Q: What does r2SCAN+rVV10 give for BaLi2Se4Sn in I-42m?
A: The band centre from the valence band top (filled shells, Se 4p) is -1.67 eV.

Q: What does r²SCAN give for BaBeUS4 in P21/m?
A: The band centre from the valence band top (filled shells, S 3p) is -2.69 eV.

Task: estimate the r2SCAN+U+rVV10 result for Br9Cr2In3 in P3m1.
Answer: band centre from the valence band top (filled shells, Br 4p) -2.37 eV

Q: What does r2SCAN+rVV10 give for Tl4Y3PuSe8 in R-3m?
A: The band centre from the valence band top (filled shells, Pu 5f) is -0.58 eV, the electrons per atom (filled shells, Se 4p) is 4.6 and the band centre from the valence band top (filled shells, Se 4p) is -2.53 eV.

Q: What does r2SCAN+rVV10 give for AcKSe4Sr2 in P2/m?
A: The band centre from the valence band top (filled shells, Se 4p) is -1.31 eV.

Task: estimate the r2SCAN+rVV10 result for CsLiPbSe2 in C2/m.
Answer: band centre from the valence band top (filled shells, Se 4p) -1.53 eV

Q: What does r2SCAN+rVV10 give for Ag2BaS2SiTe2 in C2?
A: The band centre from the valence band top (filled shells, Te 5s) is -11.60 eV, the electrons per atom (filled shells, Te 5p) is 4.7, the band centre from the valence band top (filled shells, Te 5p) is -3.07 eV, the electrons per atom (filled shells, S 3p) is 4.9 and the band centre from the valence band top (filled shells, S 3p) is -4.01 eV.

Task: estimate the r2SCAN+rVV10 result for Bi7Cs3Se12 in Cm.
Answer: band centre from the valence band top (filled shells, Se 4p) -2.19 eV

Task: estimate the r2SCAN+rVV10 result for C12H14Br2SiZr in C2/c.
Answer: band centre from the valence band top (filled shells, Br 4p) -1.66 eV

Q: What does r2SCAN+rVV10 give for GeSeTe3Zr in Cmc2_1?
A: The band centre from the valence band top (filled shells, Te 5s) is -11.20 eV, the electrons per atom (filled shells, Te 5p) is 4.2, the band centre from the valence band top (filled shells, Te 5p) is -2.82 eV, the electrons per atom (filled shells, Se 4p) is 4.4 and the band centre from the valence band top (filled shells, Se 4p) is -2.94 eV.

Task: estimate the r2SCAN+rVV10 result for Br8Cs3PbTl3 in R-3m.
Answer: band centre from the valence band top (filled shells, Pb 6s) -6.23 eV, electrons per atom (filled shells, Pb 6p) 1.4, electrons per atom (filled shells, Br 4p) 5.5 and band centre from the valence band top (filled shells, Br 4p) -1.27 eV

Task: estimate the r2SCAN+rVV10 result for AsCuFr2S4 in P-1.
Answer: band centre from the valence band top (filled shells, S 3p) -2.75 eV

Q: What does r2SCAN+rVV10 give for CaPbRb2Sb2 in Ibam?
A: The band centre from the valence band top (filled shells, Sb 5s) is -8.72 eV, the electrons per atom (filled shells, Sb 5p) is 4.3 and the band centre from the valence band top (filled shells, Sb 5p) is -1.89 eV.

Task: estimate the r2SCAN+rVV10 result for As2CaIn2 in R-3m.
Answer: band centre from the valence band top (filled shells, As 4p) -3.15 eV

Q: What does r2SCAN+rVV10 give for RbS3SnTl in Cmcm?
A: The band centre from the valence band top (filled shells, Sn 5s) is -8.29 eV, the electrons per atom (filled shells, Sn 5p) is 2.0, the electrons per atom (filled shells, S 3p) is 4.8 and the band centre from the valence band top (filled shells, S 3p) is -1.87 eV.

Task: estimate the r2SCAN+rVV10 result for stannite-type Cu2SiTe4Zn.
Answer: band centre from the valence band top (filled shells, Te 5s) -11.97 eV, electrons per atom (filled shells, Te 5p) 4.6 and band centre from the valence band top (filled shells, Te 5p) -3.52 eV

Task: estimate the r2SCAN+rVV10 result for cubic Br3CsSn in Pm-3m.
Answer: band centre from the valence band top (filled shells, Br 4p) -4.05 eV

Task: estimate the r²SCAN result for Ca2GaMnS5 in Cmc2_1.
Answer: band centre from the valence band top (filled shells, S 3p) -2.71 eV

Task: estimate the r²SCAN result for Ba2Ga2MgP4 in C2/m.
Answer: band centre from the valence band top (filled shells, P 3p) -2.41 eV

Task: estimate the r2SCAN+U+rVV10 result for Tl4CrBr6 in P4/mnc.
Answer: band centre from the valence band top (filled shells, Br 4p) -2.78 eV

Task: estimate the r2SCAN+rVV10 result for Sr4SnTe5 in I4/mmm.
Answer: band centre from the valence band top (filled shells, Te 5p) -1.98 eV

Task: estimate the r2SCAN+rVV10 result for P2Rb2Sn in Ibam.
Answer: band centre from the valence band top (filled shells, P 3p) -1.55 eV

Task: estimate the r2SCAN+rVV10 result for CdLuRbSe3 in Cmcm.
Answer: band centre from the valence band top (filled shells, Cd 4d) -8.19 eV, electrons per atom (filled shells, Se 4p) 4.9 and band centre from the valence band top (filled shells, Se 4p) -1.83 eV

Q: What does r2SCAN+rVV10 give for AcMgRbSe3 in P2_1/m?
A: The band centre from the valence band top (filled shells, Se 4p) is -1.16 eV.

Q: What does r2SCAN+U+rVV10 give for TlFeCl3 in C2/m?
A: The band centre from the valence band top (filled shells, Cl 3p) is -2.55 eV.

Q: What does r2SCAN+rVV10 give for CdCl5InSn in C2/c?
A: The band centre from the valence band top (filled shells, Sn 5s) is -4.50 eV, the electrons per atom (filled shells, Sn 5p) is 1.3, the electrons per atom (filled shells, Cl 3p) is 5.5 and the band centre from the valence band top (filled shells, Cl 3p) is -2.70 eV.

Q: What does r2SCAN+rVV10 give for Ag2SiTe3 in P2_1/c?
A: The band centre from the valence band top (filled shells, Te 5p) is -2.83 eV.

Q: What does r2SCAN+rVV10 give for In5KTe8 in C2/m?
A: The band centre from the valence band top (filled shells, Te 5s) is -10.64 eV, the electrons per atom (filled shells, Te 5p) is 4.4 and the band centre from the valence band top (filled shells, Te 5p) is -2.09 eV.

Q: What does r2SCAN+rVV10 give for BrCdCl4Ga in C2/m?
A: The band centre from the valence band top (filled shells, Br 4p) is -1.31 eV, the electrons per atom (filled shells, Cl 3p) is 5.4 and the band centre from the valence band top (filled shells, Cl 3p) is -1.89 eV.

Task: estimate the r2SCAN+rVV10 result for Sb16Se21S3 in P-1.
Answer: band centre from the valence band top (filled shells, S 3p) -2.78 eV

Task: estimate the r2SCAN+rVV10 result for TlZnBr3 in P1.
Answer: band centre from the valence band top (filled shells, Br 4p) -1.56 eV

Task: estimate the r²SCAN result for CuIn2S4 in Imma.
Answer: band centre from the valence band top (filled shells, S 3p) -2.71 eV